Computed values

Formula; Symmetry; Case; Method; Remark; Result
amorphous oxide with a metal composition of In:Ga:Zn = 5:1:6; -; "O atom (bonded to 1 In and 3 Zn; 3.13 Å from the defect) at an O vacancy holding two H (charge +2; as one H on metal and a hydroxyl; the missing O was bonded to 1 In, 1 Ga and 1 Zn; nearest metals Zn at 1.7 Å, Ga at 2.0 Å, In at 2.8 Å, Zn at 3.3 Å and Zn at 3.3 Å)"; LAK on r²SCAN geometries; "such values missed their lab check; a learned potential made the glass"; ¹⁷O QCC (C_Q) 1.84 MHz
amorphous TiSi₂O₆ with one added Al atom; -; charge +3, mean over cells; DFT-r2SCAN; a learned potential made the glass; "Bader charge of Al in the initial-state minimum before the hop 2.61 e; total magnetisation at the starting point of the migration path 0 μB; shortest interatomic distance to Al in the initial state of migration 1.74 Å; deformation energy of the glass, initial site of the hop 6.83 eV"
amorphous InGaZnO₄ generated with a cooling rate of 3 K/ps; -; "Zn atom (bonded to 4 O; 3.43 Å from the defect) at an O vacancy holding two H (charge +2; as one H on metal and a hydroxyl; the missing O was bonded to 2 In and 1 Zn; nearest metals In at 2.1 Å, Zn at 2.1 Å, In at 2.2 Å, Ga at 2.9 Å and Zn at 3.4 Å)"; HSE06 on r²SCAN geometries; "such values missed their lab check; a learned potential made the glass"; ⁶⁷Zn NMR quadrupolar coupling parameter C_Q -23.1 MHz
Mo; Im-3m; cleavage through a sheet of S on Mo sites in the (110) plane, 3.56 S per nm² or 1 per 4 primitive cells of the plane, neutral cell, cut between atomic planes 2.23 Å apart; PBEsol on rescaled r²SCAN geometries; the same calculation in r2SCAN missed its lab check; "change in relaxed work of separation per S atom (bulk-to-surface segregation energy, negative if embrittling) -2.39 eV; relative change in relaxed W_sep vs. the pure crystal -22.0 %"
gas-phase dissociative ionization e⁻ + ZrCl(OMe) → Zr(OMe) + Cl⁺ + 2 e⁻; -; -; CCSD(T)//ωB97X-D3(BJ); "not checked against measurements; a ground state's spin is unsure"; thermodynamic threshold (T = 0 K) 17.89 eV
amorphous-like RuO₂ layer on Ru(0001) with 3.8 surface OH per nm² (modelling Ru's native oxide); -; reaction O-H* + RuO4 → O-RuO3(OH)*, 1.57 nm² cell; r²SCAN+rVV10; one patch of a glass that a learned potential made; "H–O separation at the saddle point for the bond that forms 1.21 Å; Ru–O separation at the saddle point for the bond that forms 1.92 Å; O–H separation at the saddle point for the bond that breaks 1.24 Å; lower bound on the saddle-point imaginary frequency 1363 cm^-1; zero-point energy correction to the transition-state energy relative to the separated reactants -0.09 eV"
Si vacancy near the interface of HfO2/SiO2 on Si0.75Ge0.25(001) strained to Si; -; 7.3 Å into the Si0.75Ge0.25 from interface 1, the upper (001) face of Si0.75Ge0.25 against SiO2, at a site bonded to 2 Ge + 2 Si, Fermi level at the VBM of Si0.75Ge0.25, against Si; DFT-HSE06; "one site in one model; a charge may be bound only by the small cell; an unsure charge correction; not checked against measurements"; E_f (q = -4) 3.55 eV
CH₃N(CH₂)CH₃ adsorbed on the Al/Rh-terminated RhAl(110) surface; -; -; RPBE//rev-vdW-DF2; the same calculation in rev-vdW-DF2 missed its lab check; formation energy referenced to gas-phase CH₄, NH₃ and H₂ 3.64 eV